NaN<sub>5</sub> (C2/c, monoclinic), gap: G0W0 by G₀W₀@r2SCAN -> minimum vertical gap from one-shot GW before the excitonic correction 10.03 eV
SiO(SO<sub>3</sub>) (P2<sub>1</sub>/c, monoclinic), gap: G0W0 by G₀W₀@r2SCAN -> minimum vertical gap from one-shot GW before the excitonic correction 9.09 eV
TlPO3 (Pnma), gap: G0W0 by G₀W₀@r2SCAN -> minimum vertical gap from one-shot GW before the excitonic correction 6.85 eV
Te<sub>3</sub>SeO<sub>8</sub> (P-1, triclinic) by G₀W₀@r2SCAN -> minimum vertical gap from one-shot GW before the excitonic correction 4.59 eV